{"compound": "La2Rh4CuSn3", "space_group": "P-4m2", "system": "neutral La-site vacancy, 30-atom cell, from the pure elements", "method": "r²SCAN", "formation enthalpy [eV]": 4.18}
{"compound": "CuAuBi2Te6", "space_group": "Cm", "method": "GGA-PBEsol", "mixing energy relative to CuBiTe3 and AuBiTe3 in the Cmc21 structure [meV per atom]": 2.135}
{"compound": "Ni5Ge3", "space_group": "P63/mcm", "method": "r2SCAN+SOC", "mean density of states in a window of roughly ±0.4 eV centred on EF [states/eV per atom]": 0.393}
{"compound": "W3MoS2Te6", "space_group": "Pmm2", "system": "Sb-for-W substitution (site 3 of 3), 1 in 6", "method": "MS1", "remark": "doubtful: it includes the strain energy of another functional's geometry", "substitutional energy [eV]": 2.54}
{"compound": "Ba2AuO2I", "space_group": "R-3m", "system": "(11-20) surface, 8.7 Å film", "method": "HSE", "calculated lowest direct bandgap [eV]": 3.290}
{"compound": "RbAg3Te2", "space_group": "P-1", "method": "r²SCAN", "lattice parameter a [Å]": 4.607, "lattice parameter b [Å]": 9.095, "length of lattice vector c [Å]": 9.304}
{"compound": "hexagonal niobium diboride", "system": "Rh-for-Nb substitution, 1 in 8", "method": "r²SCAN", "remark": "doubtful", "substitutional energy [eV]": 2.68}
{"compound": "(110)-oriented Y4ScS4 surface", "space_group": "I4/m", "system": "11.9 Å film", "method": "r2SCAN+SOC", "vacuum work function [eV]": 2.63}
{"compound": "ordered InSb0.25P0.75", "space_group": "P-43m", "method": "GGA-PBEsol", "ΔHf [eV per atom]": -0.13}
{"compound": "Zr2BiAs", "space_group": "P63/mmc", "system": "Cd substituting for Bi, 1 in 8", "method": "r²SCAN", "mean density of states in a window of roughly ±0.4 eV centred on EF [states/eV per atom]": 0.441}
{"compound": "Pd2AuAl", "space_group": "P4/mmm", "system": "Cu-for-Pd substitution, 1 in 16", "method": "GGA-PBEsol", "mean density of states in a window of roughly ±0.4 eV centred on EF [states/eV per atom]": 0.325}
{"compound": "Ba2PtAs2", "space_group": "C2/m", "method": "WC", "mean density of states in a window of roughly ±0.2 eV centred on EF [states/eV per atom]": 0.418}